Simulation summary

| Crystal | Space group | System | Method | Remark | Mean electron mass [m_e] |
|---|---|---|---|---|---|
| beta-P₄S₅ | - | uniaxial strain ε = +0.75% along [001] | r²SCAN+D3(BJ) | doubtful | 0.87 |
| AgAlSSe | Cc | +1.5% biaxial strain in the (010) plane, other dimensions held | DFT (PBE) | - | 0.16 |
| delafossite AgTaN2 | R-3m | +1% biaxial strain in the (11-20) plane, other dimensions held | DFT (r2SCAN) | doubtful | 0.37 |
| rhombohedral ordered LiTa₀.₅Nb₀.₅O₃ | R3̄ | - | DFT (PBEsol) | - | 0.61 |
| Y2ZnO4 | R3m | -4.5% biaxial strain in the (11-20) plane | revPBE | - | 0.43 |
| trigonal ordered W₀.₅Mo₀.₅SSe | P3m1 | uniaxial strain ε = +2% along [112̄0] | PBE+D3(BJ) | doubtful | 0.56 |
| KO3Br | R3m | -2% biaxial strain in the (0001) plane | PBEsol+D3 | doubtful: it relaxed to a cell whose proportions differ from the given one's by over 8% | 0.52 |
| monoclinic ordered Mg₀.₅Zn₀.₅S₀.₂₅Te₀.₇₅ | Pm | - | PBE+D3(BJ) | - | 0.13 |
| double perovskite MgLa₂TiO₆ | - | +2.25% [010]/[100] shear strain | DFT (PBEsol) | - | 2.03 |
| monoclinic ordered Sc₀.₅In₀.₂₅Al₀.₂₅N | Cm | - | DFT-LDA | - | 0.51 |
| trigonal ordered MoSe₁.₅Te₀.₅ | P3m1 | uniaxial strain ε = -0.5% along [112̄0] | PBE+D3(BJ) | doubtful | 0.54 |
| cubic LiAg₃Cl₄ | P4̄3m | - | GFN1-xTB (tight binding) | - | 1.06 |
| tetragonal K₃NbO₈ | I4̄2m | under biaxial strain of +2% in the (110) plane | DFT (PBEsol) | - | 2.22 |
| HfGeO4 | Cmmm | - | MS2 | - | 0.32 |
| hexagonal GaBS₂ | P6̄m2 | - | rev-vdW-DF2 | - | 0.51 |
| LiAgCl2 | R-3m | - | DFT (PBEsol) | - | 0.55 |